1. 1 ML H(fcc)/Ru(0001), surface Ru atom (bonded to 3 H and 9 Ru, and to N of the adsorbate; 0.1 Å above the adsorbate-free surface's top heavy atom) beside intact adsorbed 1,2,4-triazole, coverage 0.99 per nm²: PBEsol ΔSCF on r2SCAN+rVV10 geometries (remark: its lab check passed, but had no case like this) Ru 3d5/2 core-level binding energy relative to E_F (calibrated against one experimental peak) 279.96 eV, XPS chemical shift of Ru 3d5/2 from the substrate component -0.03 eV
2. clean RuAl(110) slab, surface Ru atom (bonded to 6 Al and 4 Ru, and to Si and Cl of the adsorbate; 0.2 Å above the adsorbate-free surface's top heavy atom; one of 2 alike) beside reacted Si2Cl6 (split into Cl3Si2 (on Ru) and 3 × Cl (on Al and Ru)), coverage 1.00 per nm²: r2SCAN ΔSCF on r2SCAN+rVV10 geometries (remark: its lab check passed, but had no case like this; its calibration, in a metal, may not carry over; other products may be lower) Ru 3d5/2 core-level binding energy relative to E_F (calibrated against one experimental peak) 279.04 eV